Simulation summary

## Hf6TiC5N2 [Cm, #8], neutral Hf monovacancy (site 1 of 6), 42-site supercell, all Δμ = 0 relative to the elemental phases
r2SCAN results
formation energy: 7.71 eV